Calculated properties

formula, space group, system, functional, remark, result
TlPt₂Se₃, "P-3m1, No. 164", "Br incorporated on the Se sublattice, optimal growth conditions for forming the defect", r²SCAN with HSE06 band edges, further charges may be stable, "E_f(q = +1, E_F = E_VBM) 0.80 eV; E_f(q = 0, E_F = E_VBM) 1.39 eV"
Y(SeO₃)F, "P2₁/m, No. 11", "interstitial H, optimal growth conditions for forming the defect", r²SCAN with HSE06 band edges, -, "E_f(q = +1, E_F = E_VBM) -1.31 eV; E_f(q = 0, E_F = E_VBM) 1.41 eV; E_f(q = -1, E_F = E_VBM) 4.54 eV"